Relaxed structures from a DFT study of N on O's site near the interface of amorphous Al2O3 on amorphous InGa3Zn2O8

They can include metastable forms and reference structures, such as a clean host or a free molecule. Learned potentials proposed many of the starting structures, and made any amorphous part.

A periodic cell (Al52Ga30In10NO157Zn20, charge +3, net moment 2 μB), relaxed in HSE06:
270
Lattice="11 0 0 0 11 0 0 0 25.3497" pbc="T T T"
O 7.919 9.504 0.273
O 0.379 9.981 0.28
Ga 8.489 4.128 0.434
O 5.58 7.145 0.367
In 2.559 3.915 0.529
Zn 7.702 0.423 0.749
Zn 3.691 0.705 0.707
Ga 3.559 7.361 0.93
Ga 9.671 9.159 0.924
Ga 5.548 5.181 1.068
O 5.805 3.166 1.225
O 3.729 5.492 1.176
O 1.669 7.819 1.155
O 9.165 5.595 1.269
In 0.172 6.294 1.358
O 3.071 2.282 1.707
O 9.032 2.905 1.664
O 3.386 10.109 1.703
O 0.442 1.059 1.813
Zn 10.974 2.926 1.773
Zn 1.525 9.762 1.915
O 9.08 10.628 2.146
O 6.327 0.367 2.155
O 0.942 4.475 2.314
O 9.964 7.91 2.334
Ga 6.071 2.085 2.656
O 4.078 7.823 2.694
O 6.05 5.556 2.813
Zn 8.442 6.498 2.866
O 7.28 8.043 2.893
Ga 10.365 0.417 3.206
Zn 8.732 3.659 3.411
Ga 5.712 7.33 3.409
Ga 3.953 9.868 3.421
In 7.363 10.029 3.417
Ga 2.898 2.01 3.487
O 0.472 9.89 3.615
O 0.97 6.733 3.736
O 7.323 2.423 3.948
O 4.703 2.556 3.884
Zn 4.841 4.595 3.955
Ga 10.796 8.146 3.976
O 2.975 0.335 4.122
Ga 1.359 4.813 4.087
Zn 2.836 7.147 4.153
O 10.028 1.893 4.303
O 8.693 5.273 4.36
O 5.518 9.691 4.351
O 1.843 2.967 4.59
O 3.159 5.275 4.65
O 3.043 8.878 4.94
O 8.682 10.674 4.921
Zn 1.735 10.331 5.149
Ga 8.316 1.498 5.239
O 5.287 7.199 5.191
Ga 5.479 2.435 5.606
O 5.901 4.237 5.647
O 10.039 8.003 5.599
O 0.543 4.708 5.783
Zn 10.654 2.962 5.915
Ga 4.67 8.815 5.954
O 6.65 1.129 6.124
In 7.762 5.006 6.256
Zn 4.749 5.864 6.42
O 8.729 2.857 6.505
In 2.42 3.816 6.556
Zn 10.724 6.314 6.579
O 4.031 2.404 6.748
In 9.074 9.524 6.673
O 0.63 10.269 6.668
O 4.524 10.41 6.951
O 7.055 9.129 7.189
O 0.917 2.466 7.439
O 1.311 7.047 7.429
Ga 6.292 10.78 7.377
O 9.177 5.727 7.492
Zn 1.463 0.6 7.748
O 3.6 5.053 7.734
O 6.275 5.981 7.654
O 4.202 8.003 7.727
Ga 0.846 8.733 7.76
O 8.813 0.215 8.043
O 10.088 8.816 8.425
Ga 4.412 1.867 8.454
In 7.986 2.17 8.452
Ga 3.828 9.739 8.616
O 6.09 1.115 8.698
Zn 2.835 6.683 8.662
In 6.135 7.786 8.765
O 3.106 0.688 8.863
Ga 5.402 4.787 8.924
O 2.028 9.443 8.926
O 7.078 3.946 9.031
Ga 0.318 2.7 9.215
Zn 8.743 5.06 9.234
O 9.59 3.158 9.495
O 4.455 3.25 9.648
O 5.43 9.652 9.598
O 0.217 0.829 9.665
Ga 9.557 10.889 9.74
O 1.571 3.91 9.8
Ga 9.448 7.847 9.842
O 4.811 6.261 9.931
O 7.724 7.291 9.972
Zn 1.884 0.001 10.332
O 9.992 6.191 10.371
O 8.177 0.934 10.541
Zn 6.252 0.176 10.551
O 2.029 6.886 10.567
Ga 3.029 3.297 10.793
O 9.754 9.413 10.921
In 0.699 5.374 11.12
O 2.901 9.771 11.352
O 2.405 1.716 11.533
In 9.076 2.533 11.608
Ga 4.39 6.297 11.714
Zn 7.792 6.253 11.718
Ga 2.103 8.242 11.826
O 10.907 3.515 11.915
O 3.483 4.625 12
O 5.29 0.921 12.073
O 8.137 4.372 12.12
O 6.011 6.801 12.433
Zn 3.628 0.097 12.525
Ga 9.778 9.019 12.741
O 10.258 1.092 12.805
Ga 1.047 1.494 12.808
O 3.416 7.416 12.882
O 8.417 7.784 12.947
O 0.56 8.264 12.97
O 0.618 5.576 13.263
Ga 6.146 1.733 13.433
O 1.92 0.02 13.537
Ga 6.661 8.166 13.532
O 7.983 2.037 13.629
Al 10.98 4.001 13.616
O 5.924 3.55 13.669
Zn 4.051 4.023 13.695
Al 7.764 3.991 13.798
O 6.478 9.941 13.838
O 1.2 2.815 14.051
Al 0.639 6.989 14.246
O 9.608 10 14.292
Ga 9.391 0.926 14.531
O 9.504 3.997 14.572
Al 3.674 7.42 14.646
O 7.451 5.5 14.759
O 4.105 5.628 14.933
O 5.477 1.234 15.145
O 5.622 7.54 15.068
O 3.27 9.173 15.118
Al 1.905 10.383 15.147
O 10.226 7.228 15.249
O 2.043 6.755 15.266
O 3.223 3.336 15.438
Al 6.455 10.719 15.379
Al 5.787 5.691 15.502
Al 8.666 6.452 15.739
Al 9.814 8.947 15.711
Al 1.383 2.449 15.806
Al 2.51 5.045 15.806
O 8.057 0.292 15.929
O 10.489 1.871 15.882
O 2.186 0.874 16.043
O 0.512 9.619 16.047
Al 4.731 2.613 16.088
O 0.817 4.228 16.139
O 8.18 8.175 16.09
Al 9.841 3.561 16.349
O 5.754 4.018 16.387
O 5.731 9.697 16.629
Al 4.03 9.277 16.71
Al 6.487 7.988 16.826
O 8.111 2.895 16.861
O 9.017 5.177 16.971
O 6.658 6.207 17.017
Al 7.288 4.47 17.168
O 4.222 7.667 17.308
Al 8.031 1.25 17.411
O 4.245 1.905 17.601
O 2.683 5.237 17.554
O 2.86 10.122 17.625
O 1.568 2.48 17.801
Al 1.055 9.581 17.772
Al 2.648 0.943 17.865
Al 2.834 6.905 18.043
O 6.529 0.63 18.243
O 10.358 3.476 18.216
Al 1.215 4.308 18.16
O 1.423 7.922 18.178
O 10.263 9.115 18.37
O 9.406 0.887 18.468
O 6.968 8.468 18.506
O 0.906 0.175 18.627
Al 10.98 1.826 18.554
O 0.232 5.752 18.592
Al 9.62 5.061 18.905
Al 10.81 7.448 18.995
Al 5.074 1.461 19.061
N 7.476 4.391 19.098
Al 6.559 10.055 19.061
O 9.043 6.778 19.161
Al 9.556 10.38 19.392
O 3.492 0.772 19.636
O 3.382 6.75 19.72
Al 7.59 7.443 19.826
O 5.055 9.544 19.926
O 1.889 4.212 20.033
O 6.737 4.201 20.044
O 7.953 10.307 20.125
O 5.973 6.671 20.195
O 0.519 1.888 20.276
Al 4.659 7.827 20.287
Al 1 0.144 20.49
O 5.918 1.812 20.464
O 2.089 9.664 20.565
O 9.83 4.774 20.683
O 0.216 7.513 20.723
Al 3.697 10.384 20.74
Al 2.899 5.431 20.775
O 10.407 10.448 20.919
Al 1.348 3.035 21.255
O 7.648 8.091 21.427
O 4.335 4.617 21.465
Al 5.914 5.461 21.451
Al 0.109 5.858 21.534
Al 1.73 8.143 21.573
Al 6.892 1.809 21.835
O 3.762 8.255 21.79
Al 8.002 9.709 21.835
O 1.876 6.277 21.923
O 8.509 2.511 22.148
Al 9.036 4.381 22.229
O 1.201 0.419 22.252
O 2.769 2.502 22.27
O 0.449 4.003 22.417
O 7.392 5.076 22.358
O 4.04 10.996 22.405
O 6.973 0.084 22.507
Al 4.226 3.374 22.742
O 9.915 6.078 22.845
Al 10.803 10.343 22.751
O 5.832 2.67 22.959
O 5.374 6.419 22.989
O 9.314 9.34 22.991
Al 2.628 0.891 23.059
O 0.968 8.896 23.057
Al 4.402 7.858 23.398
Al 5.476 10.807 23.467
Al 9.428 7.621 23.561
Al 9.017 1.992 23.777
Al 6.846 5.934 23.806
O 5.602 9.11 23.923
O 10.249 0.748 23.993
O 9.447 3.775 24.115
Al 0.24 4.103 24.143
O 7.828 7.272 24.237
O 4.143 3.528 24.485
O 3.066 7.952 24.523
O 2.252 0.62 24.704
O 5.202 0.862 24.825
Al 5.821 2.579 24.822
Al 1.218 8.432 24.792
O 7.641 1.921 24.86
O 1.097 5.299 25.038
O 10.457 7.779 25.008
O 6.839 4.708 25.056
Al 6.733 8.352 25.116
O 0.715 2.724 25.156
Al 0.595 0.854 25.334

A periodic cell (Al52Ga30In10O158Zn20), relaxed in r2SCAN:
270
Lattice="11 0 0 0 11 0 0 0 25.3497" pbc="T T T"
O 7.901 9.426 0.193
O 0.357 9.927 0.261
Ga 8.405 4.069 0.378
O 5.52 7.081 0.383
In 2.492 3.874 0.531
Zn 7.661 0.36 0.698
Zn 3.665 0.662 0.72
Ga 9.647 9.123 0.903
Ga 5.519 5.156 0.989
Ga 3.503 7.313 0.961
O 5.831 3.156 1.181
O 3.684 5.437 1.191
O 9.083 5.561 1.181
O 1.619 7.777 1.154
In 0.117 6.24 1.322
O 8.976 2.847 1.602
O 3.063 2.243 1.692
O 3.367 10.031 1.66
O 0.404 0.992 1.808
Zn 10.914 2.852 1.799
Zn 1.493 9.733 1.916
O 6.295 0.338 2.11
O 9.05 10.595 2.081
O 0.91 4.417 2.265
O 9.924 7.859 2.312
Ga 6.063 2.066 2.622
O 4.033 7.779 2.723
O 6.045 5.513 2.758
Zn 8.386 6.465 2.802
O 7.229 8.03 2.797
Ga 10.309 0.354 3.233
Zn 8.751 3.638 3.365
Ga 5.695 7.277 3.384
Ga 3.928 9.808 3.399
In 7.346 10.012 3.409
Ga 2.879 1.977 3.48
O 0.451 9.832 3.61
O 0.969 6.687 3.698
O 7.318 2.425 3.911
O 4.69 2.524 3.861
Zn 4.833 4.566 3.92
Ga 10.771 8.078 3.963
O 2.937 0.282 4.077
Ga 1.336 4.776 4.052
O 10.024 1.943 4.232
Zn 2.812 7.117 4.227
O 8.726 5.274 4.292
O 5.5 9.69 4.34
O 1.807 2.934 4.569
O 3.149 5.234 4.636
O 8.782 10.691 4.833
O 3.045 8.852 4.982
Ga 8.329 1.513 5.212
O 5.324 7.184 5.185
Zn 1.714 10.299 5.15
Ga 5.497 2.42 5.586
O 5.921 4.231 5.608
O 10.071 7.968 5.621
O 0.544 4.718 5.767
Zn 10.683 2.949 5.883
Ga 4.714 8.818 5.96
O 6.67 1.085 6.06
In 7.822 5.016 6.217
Zn 4.823 5.831 6.414
O 8.74 2.879 6.484
In 2.445 3.855 6.549
Zn 10.772 6.308 6.615
O 4.035 2.395 6.723
In 9.143 9.552 6.664
O 0.632 10.26 6.694
O 4.579 10.422 6.96
O 7.097 9.114 7.153
O 0.934 2.481 7.421
Ga 6.367 10.788 7.394
O 9.218 5.729 7.511
O 1.349 7.032 7.498
Zn 1.517 0.633 7.695
O 3.665 5.067 7.745
O 6.346 5.96 7.652
O 4.261 8.009 7.732
Ga 0.881 8.732 7.808
O 8.789 0.231 8.036
Ga 4.429 1.881 8.441
In 8.025 2.227 8.471
O 10.128 8.893 8.505
Ga 3.884 9.75 8.624
O 6.12 1.152 8.685
Zn 2.93 6.704 8.672
In 6.214 7.79 8.758
O 3.126 0.686 8.862
Ga 5.469 4.794 8.957
O 2.091 9.397 8.977
Ga 0.361 2.721 9.206
O 7.141 3.986 9.19
Zn 8.792 5.131 9.279
O 9.645 3.212 9.524
O 5.496 9.671 9.611
O 0.236 0.843 9.673
O 4.505 3.253 9.662
Ga 9.575 10.879 9.738
O 1.624 3.938 9.797
O 4.872 6.287 9.932
Ga 9.524 7.877 9.923
O 7.805 7.252 9.99
Zn 1.877 10.989 10.313
O 10.149 6.228 10.363
Zn 6.301 0.216 10.552
O 8.205 0.964 10.55
O 2.261 6.901 10.692
Ga 3.08 3.32 10.799
O 9.768 9.436 11.013
In 0.826 5.402 11.167
O 2.94 9.837 11.386
O 2.443 1.745 11.532
In 9.102 2.589 11.606
Zn 7.728 6.279 11.736
Ga 4.29 6.396 11.685
Ga 2.131 8.329 11.912
O 10.975 3.534 11.97
O 3.461 4.666 12.031
O 5.332 1 12.069
O 8.218 4.462 12.173
O 5.962 6.862 12.429
Zn 3.653 0.216 12.506
O 10.278 1.088 12.808
Ga 1.056 1.565 12.78
Ga 9.778 9.033 12.838
O 3.431 7.509 12.985
O 8.417 7.776 13.025
O 0.584 8.306 13.04
O 0.7 5.631 13.344
Ga 6.179 1.819 13.436
O 1.961 0.11 13.552
O 5.967 3.637 13.64
Ga 6.644 8.195 13.552
O 8.025 2.115 13.652
Al 0.042 4.059 13.662
Zn 4.105 4.096 13.718
Al 7.806 4.062 13.837
O 6.495 9.983 13.818
O 1.232 2.834 14.088
Al 0.675 7.054 14.334
O 9.675 9.983 14.413
Ga 9.444 0.919 14.517
O 9.555 4.102 14.608
Al 3.715 7.505 14.735
O 7.46 5.552 14.833
O 4.116 5.68 14.974
O 5.645 7.586 15.123
O 5.488 1.298 15.164
O 3.326 9.269 15.197
Al 1.992 10.489 15.155
O 2.079 6.844 15.369
O 10.278 7.272 15.383
Al 6.472 10.773 15.356
O 3.237 3.381 15.5
Al 5.793 5.756 15.572
O 8.101 0.332 15.843
Al 1.458 2.482 15.84
Al 2.538 5.104 15.836
Al 8.687 6.508 15.784
O 10.536 1.901 15.909
Al 9.879 9.002 15.937
O 0.641 9.695 16.049
O 2.342 0.94 16.114
O 0.847 4.281 16.149
Al 4.708 2.613 16.168
O 8.188 8.197 16.184
Al 9.87 3.608 16.345
O 5.737 4.04 16.366
O 5.769 9.776 16.613
O 8.159 2.96 16.761
Al 4.085 9.392 16.79
Al 6.515 8.082 16.94
O 8.96 5.222 17.057
O 6.603 6.24 17.144
Al 7.22 4.459 17.242
Al 8.159 1.304 17.29
O 4.232 7.754 17.345
O 2.706 5.288 17.588
O 4.374 2.005 17.818
O 1.602 2.537 17.823
Al 1.181 9.676 17.752
O 2.98 10.24 17.785
Al 2.747 1.068 18.039
O 6.707 0.804 18.142
Al 2.843 6.971 18.057
O 10.38 3.532 18.186
Al 1.226 4.356 18.165
O 1.438 8.014 18.184
O 10.183 9.142 18.158
O 9.429 0.929 18.427
Al 10.982 1.859 18.532
O 0.243 5.848 18.514
O 0.837 0.198 18.566
O 6.932 8.711 18.6
Al 9.661 5.15 18.823
O 7.013 3.599 18.893
Al 10.798 7.536 18.933
Al 5.737 2.13 18.976
O 8.989 6.834 19.153
Al 6.51 10.388 19.286
Al 9.606 10.418 19.345
O 3.335 6.784 19.744
O 5.827 3.869 19.798
Al 7.514 7.524 19.799
O 2.92 0.92 19.898
O 1.791 4.236 20.027
O 4.993 9.598 19.987
O 5.94 6.639 20.101
O 8.044 10.408 20.218
O 0.383 1.908 20.265
Al 4.643 7.854 20.346
Al 1.159 0.211 20.414
O 5.898 1.134 20.409
O 9.786 4.781 20.562
O 2.152 9.608 20.571
O 0.192 7.55 20.664
Al 3.674 10.547 20.705
Al 2.813 5.453 20.767
O 10.551 10.376 20.807
Al 1.267 3.011 21.234
Al 5.856 5.242 21.168
O 7.48 8.121 21.425
O 4.199 4.598 21.457
Al 0.013 5.912 21.459
Al 1.76 8.137 21.558
Al 6.81 1.623 21.823
O 1.759 6.238 21.92
O 3.727 8.111 21.858
Al 7.969 9.685 21.866
O 8.432 2.381 22.069
Al 9.058 4.239 22.098
O 7.372 4.937 22.087
O 1.187 0.43 22.226
O 2.649 2.557 22.352
O 0.235 3.91 22.363
O 3.998 10.994 22.434
Al 10.83 10.297 22.636
O 6.931 10.984 22.615
O 5.724 2.598 22.823
Al 4.138 3.395 22.755
O 9.824 6.062 22.762
O 5.365 6.292 22.922
O 9.339 9.276 22.911
O 0.98 8.873 23.041
Al 2.585 0.898 23.074
Al 4.391 7.698 23.427
Al 9.395 7.579 23.548
Al 5.395 10.704 23.515
Al 6.889 5.807 23.568
Al 8.967 1.912 23.722
O 10.209 0.683 23.948
O 9.363 3.708 24.047
O 5.538 9.01 23.957
Al 0.161 4.025 24.112
O 7.779 7.171 24.161
O 4.137 3.512 24.493
O 3.028 7.836 24.528
O 2.217 0.587 24.716
O 5.154 0.837 24.819
O 7.578 1.856 24.789
Al 5.793 2.555 24.771
Al 1.203 8.384 24.772
O 6.787 4.626 24.888
O 1.036 5.245 24.969
O 10.434 7.721 24.976
O 0.646 2.665 25.138
Al 6.707 8.237 25.103
Al 0.542 0.794 25.32
